Computed values

L12 NbRu3 [Pm-3m, no. 221] by r2SCAN -> mass density 11.33 g/cc, cohesion energy 6.48 eV per atom, electronic density of states at the Fermi level N(E_F) 1.03 per eV per atom
Hg3AsSe4Br [P6_3mc, no. 186] by r²SCAN+D4 -> mass density 7.11 g/cc, energy above the lowest-energy combination of other phases -6 meV/atom
1T-CrTe2 by PBE -> mass density 6.46 g/cc, energy above the lowest-energy combination of other phases -10 meV/atom, cohesion energy 3.17 eV per atom, electronic density of states at the Fermi level N(E_F) 0.51 per eV per atom
LiCo2AsP [P4/mmm, no. 123] by r2SCAN -> mass density 5.73 g/cc, energy above the lowest-energy combination of other phases 85 meV/atom, cohesion energy 3.91 eV per atom, electronic density of states at the Fermi level N(E_F) 0.47 per eV per atom
Li2PtO3 [C2/m, no. 12], nonmagnetic calculation by r2SCAN -> mass density 7.59 g/cc, cohesion energy 4.29 eV per atom
BeH(BH4) [P2_1, no. 4] by PBE -> mass density 0.51 g/cc, cohesion energy 3.11 eV per atom
CeCo2B6 [Immm, no. 71] by PBE -> mass density 6.62 g/cc, cohesion energy 6.27 eV per atom, electronic density of states at the Fermi level N(E_F) 0.75 per eV per atom
Mo2ZnN [P-6m2, no. 187] by r2SCAN -> mass density 8.92 g/cc, cohesion energy 4.58 eV per atom, electronic density of states at the Fermi level N(E_F) 0.62 per eV per atom
TmIr4B4 [P4_2/nmc, no. 137] by PBE -> mass density 15.10 g/cc, energy above the lowest-energy combination of other phases 39 meV/atom, electronic density of states at the Fermi level N(E_F) 0.40 per eV per atom
KAlCr2O8 [P-3m1, no. 164] by r2SCAN -> mass density 2.84 g/cc, energy above the lowest-energy combination of other phases -36 meV/atom, cohesion energy 5.07 eV per atom
Mn2Fe7Co8B2 [Cmmm, no. 65] by PBE -> mass density 8.02 g/cc, energy above the lowest-energy combination of other phases 18 meV/atom, cohesion energy 5.13 eV per atom, electronic density of states at the Fermi level N(E_F) 0.63 per eV per atom
K2MoCl6 [I4/mmm, no. 139] by r²SCAN+U+rVV10 -> mass density 2.75 g/cc, energy above the lowest-energy combination of other phases -39 meV/atom